DFT results

When Ge migration by the vacancy mechanism in TiSi2 in Cmcm (on Si's site, paired with a vacancy of Si, axes a < c < b, rich limits set by the pure elements or spontaneous vacancies, ignoring other compounds) is calculated with optB86b-vdW on r2SCAN geometries (remark: the same calculation in r2SCAN missed its lab check; diffusion in real samples may be far faster), the activation energy of diffusion with equilibrium vacancies (Ti-rich) is 0.67 eV and the activation energy of diffusion with equilibrium vacancies (Si-rich) is 1.52 eV.
We ran PBEsol on HSE06 geometries on substitutional beryllium on the boron site next to a nitrogen antisite on the boron site in h-BN (at the measured lattice, charge 0, spin 1/2, about Cs symmetry, nucleus: N with 1 N at 1.40 Å and 2 B at 1.46 to 1.51 Å, 1.4 Å from the atom with the most spin) and found that its isotropic ¹⁴N hyperfine coupling a is -1.51 MHz, its axial ¹⁴N hyperfine coupling b (A∥ = a + 2b) is 4.50 MHz, its quadrupole coupling eQVzz/h of ¹⁴N is 5.27 MHz and its net spin on the atom (in its Voronoi cell) is 0.080 electrons.